Formula, Symmetry, Case, Theory, Remark, Result
rutile GeO₂, -, "V_O, charge 0, atom: Ge with 5 O at 1.81 to 1.86 Å, 2.1 Å from the defect", HSE06 ΔSCF on r²SCAN geometries, such values missed their lab check, Ge 2p core-electron binding energy shift (ΔCEBE) relative to the pristine lattice 0.09 eV
gas-phase dissociative electron attachment e⁻ + MoCl3(PMe3) → MoCl3⁻ + PMe3, -, -, B2GP-PLYP-D3(BJ)//ωB97X-D3(BJ), not checked against measurements; a ground state's spin is unsure, thermodynamic threshold (T = 0 K) -0.78 eV
Ti₂CN, I4₁/amd, "V_N–H complex, nearest neighbors of H: 6 Ti", r²SCAN+rVV10 on rescaled r²SCAN geometries, not checked against measurements, "interstitial H–vacancy binding energy without zero-point correction (positive = attractive) 2.22 eV; trapping energy of interstitial hydrogen at the vacancy (positive if trapping is favourable, including r2SCAN zero-point energy) 2.38 eV"
the reaction chd* → cyclo[CH2CHCHCHCHCH]* + H* on Ru/Si-terminated CsCl-type RuSi(110), -, "chd: 1,3-cyclohexadiene", harmonic transition-state theory on optB88-vdW//rev-vdW-DF2, the same calculation in rev-vdW-DF2 missed its lab check on barriers, "log₁₀ of the forward rate constant kf (s⁻¹) at 200 °C 5.4; log₁₀ of the forward rate constant kf (s⁻¹) at 300 °C 6.8; log₁₀ of the forward rate constant kf (s⁻¹) at 400 °C 7.7; log10 of the reverse rate coefficient in s⁻¹ per surface site at 300 °C, for unit coverages of the reacting species 7.5; log10 of the probability of reaction per surface impingement from the gas at 300 °C -0.1"
an adlayer of AlF on Al-terminated Al3Ta(110), -, 1.4 nm² cell, optB88-vdW//rev-vdW-DF2, not checked against measurements, "coverage-averaged adsorption energy at 0.7/nm², per adsorbate, negative when stable -1.19 eV; coverage-averaged adsorption energy at 10.8/nm², per adsorbate, negative when stable -1.75 eV"
amorphous Al2O3 with 7.2 OH per nm², -, "surface Al atom (bonded to 3 O, and to 2 F of the adsorbate; 0.9 Å below the adsorbate-free surface's top heavy atom) beside reacted XeF2 (split into Xe (with no bond to the surface) and 2 × F (on Al)), coverage 0.90 per nm²", r²SCAN ΔSCF on r²SCAN+rVV10 geometries, "its lab check passed, but had no case like this; one small patch, and a learned potential made the glass; the surface is metastable, as it has a lower form; its calibration, in a metal, may not carry over; other products may be lower", "Al 2p3/2 BE (vs. E_vac of the adsorbate-free surface, one-point calibration to experiment) 80.29 eV"
tetragonal ZrO₂, -, Sb_Zr, G0W0@r²SCAN + r²SCAN relaxation energies, the host's gap may be too narrow; not converged with the cell's size; not checked against measurements, (1+/1-) transition level above the valence band 3.63 eV
InGaZnO4, P2/m, "Co on Ga's site, with its cations ordered, net spin 4 μB at charge 0 and 3 μB at charge -1", HISS, "such barriers missed their lab check, and real ones can be far lower", "classical thermal barrier for electron capture from the 1D configuration-coordinate model, starting charge state 0 0.08 eV; Marcus barrier for conduction-band electron capture by the 0 charge state 0.08 eV; classical hole capture barrier at charge -1 from the configuration coordinate diagram 0.29 eV; Marcus activation energy for hole capture by the defect in charge state -1 0.27 eV"
*OOH → *O₂ + *H over Rh(111), -, -, harmonic transition-state theory on optB88-vdW//rev-vdW-DF2, "the same calculation in rev-vdW-DF2 missed its lab check on barriers; the barrier may be far too high, as the path may not begin at the reactant's lowest pose; only an estimate, as no saddle converged", "log10 of the reverse rate coefficient in s⁻¹ per surface site at 300 °C, for unit coverages of the reacting species 6.4"
the reaction CH3CH2CH* → CH3CH2C* + H* on Si-terminated tetragonal MoSi2(112), -, -, RPBE//rev-vdW-DF2, not checked against measurements, "surface reaction energy ΔE, each adsorbate in its own cell -0.27 eV"
gaseous Fe(C2Me2)(CO)3, -, name: (2-butyne)tricarbonyliron, PBE0-D3(BJ)//ωB97X-D3(BJ), not checked against measurements; the double hybrid and the other functionals disagree, vertical ionisation energy (VIE) 8.05 eV; VEA 1.23 eV; adiabatic electron affinity 1.57 eV; VDE of the anion 1.89 eV
diamond (C), -, "V_C-B_C complex, charge q = -1, electron spin 1, symmetry ≈ C_3v", PBEsol on HSE06 geometries, such values missed their lab check; not corrected for spin contamination, spin-spin dipolar zero-field splitting parameter D 3458 MHz; magnitude of the transverse zero-field splitting from dipolar spin-spin coupling alone 0.00 MHz
Ru(0001) (clean surface), -, "surface Ru atom (bonded to H and 9 Ru; level with the adsorbate-free surface's top heavy atom; one of 2 alike) beside the adsorbed product of the step RuCp2 → C10H9Ru* + H* (RuCp2 dissociates at a C-H bond of a ring), surface coverage 0.99 nm⁻²", r²SCAN ΔSCF on r²SCAN+rVV10 geometries, "its lab check passed, but had no case like this; the product may have lower forms", "Ru 3d5/2 core-level binding energy (CLBE, Fermi-level reference, aligned to one measured peak) 279.69 eV; Ru 3d5/2 relative binding energy (substrate line set to zero) -0.30 eV; initial-state contribution to the substrate-referenced ruthenium 3d5/2 binding-energy shift -0.23 eV; Ru 3d5/2 core-level shift from the substrate line (final-state part only) -0.07 eV"
4H-SiC, -, "Ga_C, 2b site, CN = 4 (Si), d_avg = 1.88 Å", HSE06 hybrid DFT, -, "shortest Ga–Si bond length, q = +2 2.26 Å; off-centre displacement of the Ga atom at charge +2 0.01 Å; shortest Ga–Si bond length, q = +1 2.17 Å; off-centre displacement of the Ga atom at charge +1 0.08 Å; shortest Ga–Si bond length, q = 0 2.15 Å; off-centre displacement of the Ga atom at charge 0 0.05 Å"
elementary step CH₃N(CH₂)CH₃* → CH₃N(CH)CH₃* + H* on the Ni-terminated (100) surface of δ-Ni₂Si (axes b < a < c), -, -, harmonic transition-state theory on RPBE//rev-vdW-DF2, -, "log₁₀ of the forward rate constant kf (s⁻¹) at 200 °C 4.0; log₁₀ of the forward rate constant kf (s⁻¹) at 300 °C 5.6; log₁₀ of the forward rate constant kf (s⁻¹) at 400 °C 6.7; log10 of the reverse rate coefficient in s⁻¹ per surface site at 300 °C, for unit coverages of the reacting species 4.9"
amorphous In-Ga-Zn oxide (In:Ga:Zn = 4:2:3), -, "Ga atom (neighbours O at 1.82, 1.89, 1.94 and 2.19 Å; H at 1.68 Å; nearest metal Zn at 3.03 Å; 1.68 Å from the defect) at an O vacancy holding one H (charge -1; as H on metal; the missing O was bonded to 2 In and 1 Ga; nearest metals Ga at 1.7 Å, In at 2.1 Å, Zn at 2.7 Å, In at 3.4 Å and Zn at 3.5 Å)", LAK on r²SCAN geometries, "such values missed their lab check; a learned potential made the glass; it may ionize in a larger cell; metals trap two of the electrons, and in HSE06 such forms are almost never as stable as charge +1; includes a lasting rearrangement of the glass", ⁷¹Ga NMR quadrupolar coupling parameter C_Q -16.0 MHz; η (EFG) 0.57
"Si(100)-(2×1):H,OH (one of each per dimer, OH at the same end of every dimer in a row)", -, "band of the Mo-O stretch of O bonded to Mo and Si (mixed with the Si-O stretch of O bonded to Mo and Si; motion of the slab's own bonds; one mode per cell) at the reacting site after the step O-H* + MoO2Cl2 → O-MoO2Cl* + HCl, lateral cell size 1.2 nm²", rev-vdW-DF2, the product may have lower forms, average length of the stretching bonds 1.860 Å
single gas-phase pair of neutral Cs and La atoms, -, "head-on impact, CM-frame energies, lowest electronic state obtained", scalar-relativistic MP2, not checked against measurements, minimum approach distance at an energy of 3 eV 2.394 Å; minimum approach distance at an energy of 10 eV 2.075 Å; minimum approach distance at an energy of 30 eV 1.748 Å; minimum approach distance at an energy of 100 eV 1.383 Å; minimum approach distance at an energy of 300 eV 1.046 Å
the gas-phase dissociative ionization e⁻ + AlH3(CO) → AlH3 + CO⁺ + 2 e⁻, -, -, ωB97M-V//ωB97X-D3(BJ), not checked against measurements, thermodynamic threshold (T = 0 K) 14.61 eV
amorphous In-Ga-Zn oxide (In:Ga:Zn = 2:2:1), -, "In atom (bonded to 5 O and 1 H; to 6 O without the defect; 1.93 Å from the defect) at interstitial H (charge -1; as H on metal; nearest metals Zn at 1.9 Å, In at 1.9 Å, In at 2.1 Å, In at 3.2 Å and In at 3.3 Å)", r2SCAN meta-GGA, "such values missed their lab check, which had only other elements; a learned potential made the glass; usually not the lowest form at this charge", C_Q (e²qQ/h) of ¹¹⁵In -144 MHz; η (EFG) 0.66
substitutional Ni on the N site (Ni_N) in freestanding monolayer h-BN, -, -, dielectric-dependent range-separated hybrid r²SCAN, -, stable charge state at midgap Fermi level 0.00 e; upper end of the range of stable charges 1 e; smallest stable q (signed) -1 e
MoO₂I₂ + N₂H₄ → MoO₂(NH₂NH)I + HI (gas-phase protonolysis), -, -, PBE0-D3(BJ)//ωB97X-D3(BJ), the same calculation in ωB97M-V missed its lab check on transition metals' reaction enthalpies, enthalpy of reaction at 298 K 17.8 kJ mol⁻¹
diffusion of O within the plane of the Σ3 (111)/[11̄0] symmetric tilt GB of FCC Cu, -, -, DFT (PBEsol), the same calculation in r2SCAN missed its lab check, "substitutional O energy relative to the most stable O site there 0.33 eV; relative energy of interstitial O, referenced to the most stable O state there 0.00 eV"
HfSiO₄, I4₁/amd, "Hᵢ-V_O complex, charge -2, spin 1/2, about C1 symmetry, nucleus: O with 1 Si at 1.62 Å and 2 Hf at 2.09 to 2.27 Å, 2.27 Å from the atom with the most spin", PBEsol on HSE06 geometries, -, "¹⁷O Fermi contact term -5.26 MHz; axial component of the ¹⁷O hyperfine tensor, (A∥ − A_iso)/2 -3.74 MHz; nuclear quadrupole coupling constant of ¹⁷O -2.89 MHz; integrated spin magnetization in the atom's Voronoi volume 0.038 electrons"